PBEsol gives Ga4Al3Sb4As3 [R3m] a heat of formation of -0.20 eV per atom.
PBEsol predicts that In2BiSb [P-4m2] has a heat of formation of 0.00 eV per atom.